Crystal & Space group & Theory & Remark & Result \\
\hline
La$_2$YIr$_4$Ge$_3$ & P$\bar{4}$m2 & r2SCAN & - & mean interband ε″ (800–2500 nm) 23 \\
In2UTe3 & C2/m & r²SCAN+rVV10 & - & number of electrons in occupied 5s states per Te atom 1.7; occupied Te 5s band center relative to the Fermi level -11.04 eV; number of electrons in occupied 5p states per Te atom 4.3; occupied Te 5p band center relative to the Fermi level -2.65 eV \\
K3Re2OBr10 & I422 & r²SCAN+rVV10 & - & ΔH$_f$ -1.13 eV/atom \\
FeP3O9 & Cc & HSE06 & - & calculated energy gap 4.27 eV \\
Ag$_2$PbRuCl$_8$ & P$\bar{1}$ & HSE06 & - & calculated min. direct gap 0.90 eV \\
La$_3$Pt$_8$Au & R3m & r2SCAN & - & compression modulus 153 GPa \\
Sc$_2$Pd$_4$GaSi & Amm2 & r2SCAN & - & DOS(E$_F$) 0.32 per eV per atom \\
TiCu$_2$P & I4$_1$/amd & r2SCAN & - & ε″ (interband, 0.5 eV) 68; ε″ (interband, 0.75 eV) 54; ε″ (interband, 1 eV) 28; ε″ (interband, 1.25 eV) 20; ε″ (interband, 1.5 eV) 20; ε″ (interband, 2 eV) 22 \\
La$_2$NpO$_6$ & C2/m & r²SCAN+U & - & saturation magnetization 0.090 T \\
MgTi2Ir2 & P4/mbm & r2SCAN & - & avg. Bader charge (Mg) 1.48 e; avg. Bader charge (Ti) 1.49 e; avg. Bader charge (Ir) -2.23 e \\
LiCdScCl6 & P-31c & r2SCAN & - & effective mass of holes in the a–b plane 11 m_e; hole effective mass along [001] 2.4 m_e \\
Y6PtBi2 & P-62m & r²SCAN+rVV10 & - & saturation magnetization 0.20 T; spin polarization ratio at the Fermi level 32 % \\
C$_{12}$H$_{12}$Cl$_2$CuN$_4$O$_{10}$ & P$\bar{1}$ & r²SCAN+rVV10 & - & saturation magnetization 0.028 T \\
Mg$_5$Au$_2$ & C2/c & r2SCAN & - & small-sphere absorption in water over the 400–700 nm range 13 μm²/μm³; small-sphere absorption in water over the 700–1350 nm range 2.3 μm²/μm³ \\
Tl$_3$W$_2$Cl$_9$ & P6$_3$/mmc & r²SCAN+U+rVV10 & - & elastic tensor component C$_{11}$ 40.7 GPa; elastic tensor component C$_{12}$ 17.2 GPa; elastic tensor component C$_{13}$ 12.4 GPa; elastic tensor component C$_{33}$ 37.0 GPa; elastic tensor component C$_{44}$ 1.4 GPa \\
Ti3AuO & Cmcm & r2SCAN & - & number of electrons in occupied 3d states per Ti atom 2.9; occupied Ti 3d band center relative to the Fermi level -1.96 eV; number of electrons in occupied 5d states per Au atom 9.5; occupied Au 5d band center relative to the Fermi level -5.60 eV; number of electrons in occupied 2p states per O atom 4.9; occupied O 2p band center relative to the Fermi level -7.85 eV \\
Ru$_2$GaP & P4/mmm & r2SCAN & metallic, and in good metals electrons carry most of the heat & Wiedemann–Franz electronic thermal conductivity at 300 K 100 W/(m K); bulk-to-shear modulus ratio 2.72; longitudinal elastic wave velocity (v$_l$) 6.11 km/s; transverse acoustic velocity 3.03 km/s; average acoustic velocity 3.40 km/s; characteristic Debye temperature Θ 432 K; κ$_{min}$ 1.2 W/(m K) \\
V$_{14}$WRu & Cmmm & r2SCAN & - & net magnetic moment μ 0.00 Bohr magnetons per atom \\
K$_3$InSe$_3$ & C2/m & r²SCAN+rVV10 & - & avg. Bader charge (K) 0.81 e; avg. Bader charge (In) 1.07 e; avg. Bader charge (Se) -1.17 e \\
Y$_2$AgAu & P4/mmm & r2SCAN & - & Y 4d projected DOS at the Fermi level (states/eV per Y atom) 0.74; Ag 4d projected DOS at the Fermi level (states/eV per Ag atom) 0.061; Au 5d projected DOS at the Fermi level (states/eV per Au atom) 0.071 \\
V4O5F7 & P1 & r²SCAN+U shifted to the HSE06 gap & - & calculated optical absorption onset relative to E$_g$ 0.21 eV; direct absorption onset at α = 10 μm⁻¹ 2.99 eV; direct optical absorption coefficient α at λ = 589 nm 0.00 per μm; ideal solar conversion efficiency of a 0.5 micron thick PV cell without phonon-assisted absorption 8.5 % \\
LiSrAl$_3$N$_4$ (strontium lithium nitridoaluminate) & P$\bar{1}$ & r2SCAN & - & number of electrons in occupied 3p states per Al atom 0.9; Al 3p-band center vs. VBM (occupied states) -3.13 eV; number of electrons in occupied 2p states per N atom 4.7; N 2p-band center vs. VBM (occupied states) -2.20 eV \\
Ca$_2$MgSbN & P4/mmm & r2SCAN & - & small-sphere absorption in water over the 400–700 nm range 4.7 μm²/μm³; small-sphere absorption in water over the 700–1350 nm range 2.4 μm²/μm³ \\
Ag$_2$MnP$_2$S$_6$ & C2/c & r²SCAN+rVV10 & - & electric field gradient V$_{zz}$ at Ag 13.2 ×10²¹ V/m²; (V$_{xx}$ − V$_{yy}$)/V$_{zz}$ at the Ag site 0.03; electric field gradient V$_{zz}$ at Mn 1.84 ×10²¹ V/m²; (V$_{xx}$ − V$_{yy}$)/V$_{zz}$ at the Mn site 1; absolute value of the nuclear quadrupole coupling constant of manganese 14.7 MHz; highest Mn NQR frequency 3.88 MHz \\
Ca$_2$NiMnO$_6$ & P312 & r²SCAN+U & - & net magnetic moment μ 0.30 Bohr magnetons per atom \\
Cs$_6$VP$_4$ & P6$_3$mc & r²SCAN+rVV10 & - & local magnetic moment on V -0.22 μ_B \\
MgMn$_2$(BO$_3$)$_2$ & R$\bar{3}$ & HSE06 & - & calculated min. direct gap 5.10 eV \\
Li2AgAsO4 & I-42m & r2SCAN & - & E$_{hull}$ 22 meV atom⁻¹; cohesive energy per atom 4.15 eV/atom; density 4.65 g/cm3 \\
Co$_6$Al$_5$Si & Cmmm & r2SCAN & - & Co 3d projected DOS at the Fermi level (states/eV per Co atom) 0.29; Al 3p projected DOS at the Fermi level (states/eV per Al atom) 0.10; Si 3p projected DOS at the Fermi level (states/eV per Si atom) 0.11 \\
Pb$_2$TeO$_6$ & P$\bar{3}$1c & r2SCAN & - & E$_{hull}$ 0.0 meV atom⁻¹; cohesive energy per atom 3.90 eV/atom; density 7.67 g/cm3; DFT+SOC formation energy -1.054 eV/atom \\
TlCuUS$_3$ & Cmcm & HSE06 & - & calculated min. direct gap 2.24 eV \\
RbAg2VBr8 & P-1 & r²SCAN+rVV10 & - & ΔH$_f$ -0.86 eV/atom \\